According to DFT-PBEsol, a single Al adatom on Rh(111) under 1.5% of biaxial compression has a shortest distance to an Rh atom at the transition state of the lowest-barrier hop of 2.35 Å, a vertical distance above the clean surface's outermost atom at the saddle of the minimum-barrier hop of 1.90 Å, a q_Bader at the saddle point of the easiest hop of 1.14 e and an abs(ms) of the adatom from Hirshfeld partitioning, saddle point of the lowest-barrier hop of 0.00 μ_B.